DFT results

DFT (PBEsol) gives a neutral V_Sr center in orthorhombic Ag1 Al2 Mg1 Sr1 (space group Imm2, no. 44) (25 atoms/cell) a density of states within about 0.4 eV of the Fermi level of 0.519 states/eV per atom.

r2SCAN meta-GGA gives Cr substituting for V in α-Sr2VO4 (space group I4/mmm) (1 in 5) a density of states within about 0.4 eV of the Fermi level of 0.199 states/eV per atom, a spin polarisation near the Fermi level of 91.95 %, a net spin moment of the cell of 5.999 μB and a largest spin moment on one atom of 2.369 μB.

HSE06 hybrid DFT gives a Ni_Sb center in rhombohedral Sb (space group R-3m, no. 166) (1/32 substitution) a density of states within about 0.4 eV of the Fermi level of 0.271 states/eV per atom.

vdW-DF3-opt1 predicts that a Cu_Pt center in tetragonal Ag1 Pt1 Zr4 (space group P4/mmm, no. 123) (1/4 substitution) has a density of states within about 0.4 eV of the Fermi level of 0.705 states/eV per atom.

r2SCAN meta-GGA predicts that a Ti_Nb center (site 1 of 2) in monoclinic C5 Hf2 Nb3 (space group C2/m, no. 12) (1/9 substitution) has a density of states within about 0.4 eV of the Fermi level of 0.273 states/eV per atom.

r2SCAN+SOC predicts that an Al_Ga center in hexagonal Ga2 P1 Ti6 (space group P-62m, no. 189) (1/6 substitution) has a density of states within about 0.4 eV of the Fermi level of 0.864 states/eV per atom.

HISS predicts that an In_Sn center in trigonal Al3 Ca3 Sn2 Zn1 (space group P31m, no. 157) (1/12 substitution) has a density of states within about 0.4 eV of the Fermi level of 0.270 states/eV per atom.

optB86b-vdW gives a Nb_Ti center (site 2 of 3) in monoclinic Mg1 Ni6 Ti5 (space group C2/m, no. 12) (1/10 substitution) a density of states within about 0.4 eV of the Fermi level of 0.956 states/eV per atom.

r2SCAN meta-GGA predicts that trigonal Al5 Pd1 Y3 (space group P31m, no. 157) has a density of states within about 0.4 eV of the Fermi level of 0.307 states/eV per atom.

HSEsol predicts that a neutral Cᵢ center in hexagonal C1 Co1 Zr1 (space group P-62m, no. 189) (27 atoms/cell) has a density of states within about 0.4 eV of the Fermi level of 0.198 states/eV per atom, a spin polarisation near the Fermi level of 48.58 %, a net spin moment of the cell of 10.07 μB and a largest spin moment on one atom of 1.521 μB.

DFT (PBEsol) gives a neutral V_Hg center in trigonal Hg1 Sb2 (space group P-3m1, no. 164) (27 atoms/cell) (remark: doubtful) a density of states within about 0.4 eV of the Fermi level of 0.367 states/eV per atom.

HSE06 hybrid DFT gives a Cl_P center (9-fold site) in hexagonal Co6 Mg1 P4 (space group P-6m2, no. 187) (1/12 substitution) a density of states within about 0.4 eV of the Fermi level of 0.313 states/eV per atom.